Task: estimate the LAK on r²SCAN geometries result for an O atom (bonded to 1 Ga and 2 Zn; to 1 Ga and 3 Zn without the defect; 1.86 Å from the defect) at interstitial H (charge +1; as a hydroxyl; nearest metals Zn at 2.2 Å, Ga at 2.4 Å, Zn at 2.6 Å, Zn at 2.7 Å and In at 2.7 Å) in non-crystalline InGaZnO<sub>4</sub> formed by cooling at 270 kelvin per picosecond (remark: such values missed their lab check; a learned potential made the glass).
Answer: NQCC C_Q for ¹⁷O -4.88 MHz